Simulation summary

At the r2SCAN+rVV10 level, a surface Ir atom (bonded to H and 9 Ir; level with the adsorbate-free surface's top heavy atom; one of 4 alike) beside the adsorbed product of the step SiH3* → SiH2* + H* (earlier: SiH4 dissociates at its bond to H) on bare Ir(111) (coverage 0.98 per nm²) (remark: one H had left the Si atom beforehand, which the equation doesn't show; the product may have lower forms) shows a bond distance R(Ir–H) of 1.95 Å, a smallest bonded Ir–Ir distance of 2.63 Å and a largest bond length d(Ir–Ir) of 2.77 Å.